Formula & Symmetry & Functional & Unscreened plasma energy of free electrons [eV] & Least unscreened plasma energy over polarisations [eV] & Sunlight absorbed by an opaque piece [%] & Daylight through a 10 nm film [%] & Mean interband ε2 from 800 to 2500 nm \\
\hline
ScPt$_{5}$Al$_{2}$ & I4/mmm, #139 & r2SCAN & 4.18 & 3.87 & 45 & 18 & 25 \\